DFT results

Compound & Space group & Theory & Enthalpy of formation [eV per atom] & measured \\
\hline
Er2Cu(SO4)2(TeO3)2 & P-1 & r2SCAN+U & -2.10 & - \\
SnIrO₄ & Cmmm & r2SCAN meta-GGA & -1.31 & - \\
β-FeMoO₄ & - & r2SCAN+U & -1.84 & formation enthalpy -1060.2 kJ/mol, or -1.8314 eV/atom (monoclinic, 298 K) \\
Ni₅InAs & P4/mmm & r2SCAN meta-GGA & -0.17 & - \\